compound	space group	case	theory	remark	result
Ba2ZnPBi	Cmc21	on the lattice of Ba2ZnAsBi	DFT (PBEsol)	-	average nearest-neighbor distance 2.815 Å; average P-site bond length (2 nearest neighbors) 2.449 Å
Ba2Li6In	#164	+1.5% [0001] uniaxial strain	r2SCAN meta-GGA	doubtful: the k-mesh, or the interpolation on it, may be too coarse	average nearest-neighbor distance 3.154 Å; smallest first-neighbour distance of lithium 3.028 Å
Sc2H2FBr3	#156	sheared by +2.25% between the [11-20] and [0001] axes	HSE06+D3	-	average nearest-neighbor distance 2.323 Å; smallest first-neighbour distance of bromine 2.736 Å; largest Br–ligand distance in the first coordination shell 2.993 Å
Li2PbO3	#36	cell parameters taken from Li2GeO3	DFT (PBEsol)	-	average nearest-neighbor distance 1.859 Å; average Pb-site bond length (4 nearest neighbors) 2.068 Å
ordered SrHf0.5Ti0.5O3	#87	sheared by +1.5% between the [001] and [110] axes	HSE06 hybrid DFT	-	average nearest-neighbor distance 2.093 Å; smallest first-neighbour distance of strontium 2.581 Å; largest Sr–ligand distance in the first coordination shell 3.118 Å
orthorhombic SrCuO2	-	sheared by +3.38% between the [001] and [100] axes	r2SCAN meta-GGA	-	average nearest-neighbor distance 2.043 Å; smallest first-neighbour distance of strontium 2.488 Å; largest Sr–ligand distance in the first coordination shell 2.716 Å
W4Ta3ReSn4	Amm2	on the lattice of W4ReMo3Sn4	r2SCAN meta-GGA	-	average nearest-neighbor distance 2.729 Å; average Ta-site bond length (13 nearest neighbors) 2.941 Å
CaMnO2	#123	spiral order, spins rotating in 90° steps	DFT (PBEsol)	-	average nearest-neighbor distance 2.048 Å
CrPt6Al	#123	cell parameters taken from CrPt6In	DFT (PBEsol)	-	average nearest-neighbor distance 2.770 Å; average Al-site bond length (12 nearest neighbors) 2.784 Å
SrHfPb2O6	#216	cell parameters taken from CaHfPb2O6	HSE06 hybrid DFT	-	average nearest-neighbor distance 2.220 Å; average Sr-site bond length (12 nearest neighbors) 2.928 Å
Ti4AsSb2Bi	#10	cell parameters taken from Sc4AsSb2Bi	DFT (PBEsol)	-	average nearest-neighbor distance 2.731 Å; average Ti-site bond length (6 nearest neighbors) 2.882 Å
Ga3Al3As2Sb4	#156	(10-10) in-plane biaxial strain of -2.4%, no out-of-plane cell relaxation	r2SCAN meta-GGA	-	average nearest-neighbor distance 2.523 Å; smallest first-neighbour distance of arsenic 2.424 Å; largest As–ligand distance in the first coordination shell 2.536 Å
Mg6CuGa	#38	sheared by +2.25% between the [100] and [010] axes	r2SCAN meta-GGA	-	average nearest-neighbor distance 2.934 Å; smallest first-neighbour distance of gallium 2.953 Å; largest Ga–ligand distance in the first coordination shell 3.120 Å
C4H16B5NO11	#1	(001) in-plane biaxial strain of +1.5%, no out-of-plane cell relaxation	HSE06+D3	-	average nearest-neighbor distance 1.150 Å; smallest first-neighbour distance of boron 1.352 Å; largest B–ligand distance in the first coordination shell 1.481 Å
VPt	#129	cell parameters taken from VNi	r2SCAN meta-GGA	-	average nearest-neighbor distance 2.430 Å; average Pt-site bond length (14 nearest neighbors) 2.678 Å
Cu2CdGeSe2Te2	#5	(010) in-plane biaxial strain of -2.4%, no out-of-plane cell relaxation	HSE06 hybrid DFT	-	average nearest-neighbor distance 2.457 Å; smallest first-neighbour distance of selenium 2.377 Å; largest Se–ligand distance in the first coordination shell 2.644 Å
NiCu3	Pmm2	on the lattice of AuCu3	r2SCAN meta-GGA	-	average nearest-neighbor distance 2.618 Å; average Ni-site bond length (12 nearest neighbors) 2.649 Å
CuAlF6	#147	(0001) in-plane biaxial strain of -2.4%, no out-of-plane cell relaxation	DFT (PBEsol)	doubtful	average nearest-neighbor distance 1.843 Å; smallest first-neighbour distance of copper 1.885 Å; largest Cu–ligand distance in the first coordination shell 1.902 Å
Ga3NAs2	P3m1	on the lattice of Ga3NP2	r2SCAN meta-GGA	-	average nearest-neighbor distance 2.151 Å; average As-site bond length (4 nearest neighbors) 2.319 Å
C8H32B6CrO2	#14	at 1.5 GPa	r2SCAN+rVV10	not the ground state	average nearest-neighbor distance 1.178 Å; largest Cr–ligand distance in the first coordination shell 1.983 Å
chalcopyrite MgSiP2	-	under uniaxial strain of -4.5% in the [110] direction, other dimensions fixed	HSE06 hybrid DFT	-	average nearest-neighbor distance 2.281 Å; smallest first-neighbour distance of silicon 2.215 Å; largest Si–ligand distance in the first coordination shell 2.226 Å
C4H9NO4Se	Pc	+1.6% biaxial strain in the (001) plane, other dimensions held	r2SCAN+D3(BJ)	-	average nearest-neighbor distance 1.153 Å; smallest first-neighbour distance of hydrogen 1.024 Å; largest H–ligand distance in the first coordination shell 1.092 Å
ordered SbScSe1.5Te1.5	#160	(0001) in-plane biaxial strain of -1.5%, no out-of-plane cell relaxation	HSE06+D3	-	average nearest-neighbor distance 2.808 Å; smallest first-neighbour distance of selenium 2.658 Å; largest Se–ligand distance in the first coordination shell 3.077 Å
CoPd3	#59	AFM ↑↓↑↓	DFT (PBEsol)	-	average nearest-neighbor distance 2.656 Å